{"formula": "interstitial O2 molecule in amorphous In-Ga-Zn oxide (In:Ga:Zn = 5:1:6)", "case": "at a site beside a void where it rests at charge 0 as a triplet O2 molecule, with O bonded to Zn at 2.41 Å, and O bonded to Zn at 2.44 Å, Zn at 2.47 Å", "xc": "HSE06 (relaxed in HSE06)", "remark": "a learned potential made the glass; not checked against measurements, and a related check on crystals missed; one site in one model", "effective correlation energy U [eV]": 0.54}
{"formula": "an interstitial O2 molecule in amorphous In-Ga-Zn oxide (In:Ga:Zn = 1:1:4)", "case": "at a site beside a void where it rests at charge 0 as a triplet O2 molecule, with O bonded to no metal, and O bonded to Zn at 2.30 Å", "xc": "HSE06", "remark": "a learned potential made the glass; not checked against measurements, and a related check on crystals missed; one site in one model; includes a lasting rearrangement of the glass", "effective correlation energy U [eV]": 0.30}
{"formula": "N occupying the oxygen site in amorphous 10:1:1 In-Ga-Zn oxide", "case": "at an O site originally bonded to Zn at 2.03 Å, In at 2.13 Å, In at 2.16 Å, In at 2.37 Å", "xc": "HSE06", "remark": "a learned potential made the glass; not checked against measurements, and a related check on crystals missed; a single hole may be bound too weakly; one site in one model; includes a lasting rearrangement of the glass", "effective correlation energy U [eV]": -0.44}
{"formula": "N occupying the oxygen site in amorphous 2:1:1 In-Ga-Zn oxide", "case": "mean over sites", "xc": "DD-PBE0", "remark": "a learned potential made the glass; not checked against measurements, and a related check on crystals missed; a single hole may be bound too weakly", "effective correlation energy U [eV]": -0.06}